Simulation summary

BLYP predicts that Ca$_2$VO$_4$ (Pbam) (in the ferromagnetic phase) (remark: doubtful) has an electron effective mass of 4.34 mₑ.

mBJ predicts that Be4ZnS5 (I-4m2) (remark: doubtful) has an electron effective mass of 0.47 mₑ.

rSCAN predicts that BrI (Cmcm) (-2% (001) biaxial strain) has an electron effective mass of 0.82 mₑ.

SG4 predicts that Sn$_2$HfS$_4$Se$_2$ (C2/m) (remark: doubtful: the gap is so narrow that the bands may be inverted) has an electron effective mass of 0.94 mₑ.

PBEsol+D3 gives C$_{16}$F$_8$I$_2$ (P2$_1$/c) (under an applied pressure of 2 GPa) (remark: doubtful) an electron effective mass of 2.58 mₑ.

r²SCAN gives CdZn2SeTe2 (P3m1) an electron effective mass of 0.11 mₑ.

DFT-LDA gives tetragonal BiOBr (P4/nmm) (-4.5% biaxial strain in the (001) plane) an electron effective mass of 0.34 mₑ.

r²SCAN predicts that BaPbSn$_2$O$_6$ (Pmm2) (-1.5% (010) biaxial strain) has an electron effective mass of 0.26 mₑ.

HSE gives vacancy-ordered double perovskite rubidium chloroplatinate (+1% biaxial strain parallel to (001), zero out-of-plane strain) (remark: doubtful: the result may have an error that comes from the set-up or the analysis) an electron effective mass of 0.73 mₑ.

mTASK gives SrSnO$_3$ (Imma) ([010] axis strained uniaxially by +1.2%) an electron effective mass of 0.33 mₑ.

AM05 predicts that CdSiBr$_6$ (R-3) has an electron effective mass of 0.33 mₑ.

vdW-DF-cx gives Na4ZnSb2 (R-3m) an electron effective mass of 0.16 mₑ.

HSE gives MnPbF$_6$ (P-1) (lattice fixed to that of MnSnF$_6$) (remark: doubtful) an electron effective mass of 1.25 mₑ.

PBEsol+D3 predicts that wurtz-kesterite Ag$_2$ZnSiS$_4$ ([001] axis strained uniaxially by +1.5%) has an electron effective mass of 0.20 mₑ.

mBEEF gives LiAlSnPbO$_6$ (R3) an electron effective mass of 0.33 mₑ.

GGA-PBEsol gives CsRbLi$_2$Br$_4$ (Imm2) (+1.2% [100]/[010] shear strain) an electron effective mass of 0.37 mₑ.

TPSS predicts that ScCa$_2$TaO$_6$ (Fm-3m) has an electron effective mass of 0.55 mₑ.

GGA-PBEsol gives Mg6MnO8 (Fm-3m) (remark: doubtful) an electron effective mass of 3.00 mₑ.

GGA-PBEsol gives Ta2NbSbO10 (Pm) (+1.5% biaxial strain in the (010) plane) (remark: doubtful) an electron effective mass of 1.26 mₑ.

rev-vdW-DF2 gives TiPt2S3Se3 (R3) (on the lattice of TiSn2S3Se3) (remark: doubtful) an electron effective mass of 1.76 mₑ.

HSE06+D3 predicts that C$_4$H$_2$N$_4$S$_4$ (C2/c) has an electron effective mass of 2.89 mₑ.

rVV10 predicts that C$_{30}$H$_{18}$ (C2/c) (under an applied pressure of 8 GPa) has an electron effective mass of 0.73 mₑ.

GGA-PBEsol predicts that Gd$_2$CN$_2$O$_2$ (P-3m1) (remark: doubtful) has an electron effective mass of 7.35 mₑ.

DFT-LDA predicts that monoclinic Ag$_2$CO$_3$ has an electron effective mass of 0.77 mₑ.

DFT-LDA gives ordered GeS$_{0.5}$Se$_{0.5}$ (Pmn2$_1$) (remark: doubtful: it relaxed to a cell whose proportions differ from the given one's by over 8%) an electron effective mass of 0.20 mₑ.

HSEsol predicts that CdPb$_4$Te$_5$ (I4/mmm) has an electron effective mass of 0.16 mₑ.

r2SCAN+D3(BJ) gives C8H2F4O4 (C2/m) (at 4.5 GPa) an electron effective mass of 3.00 mₑ.

HSE predicts that Mg2CdZnO4 (P3m1) (+1.2% biaxial strain in the (0001) plane) has an electron effective mass of 0.34 mₑ.

GGA-PBEsol gives In$_2$Ga$_3$As$_2$P$_3$ (Imm2) an electron effective mass of 0.05 mₑ.

GLLB-SC gives ordered Ge$_{0.75}$Si$_{0.25}$C (P-6m2) an electron effective mass of 0.46 mₑ.

EV93 predicts that Mg$_5$S$_2$SeTe$_2$ (C2/m) has an electron effective mass of 0.29 mₑ.

LAK gives Mg$_2$Ti$_2$Ir$_2$InAl (P-4m2) (+0.5% (001) biaxial strain) (remark: doubtful) an electron effective mass of 2.23 mₑ.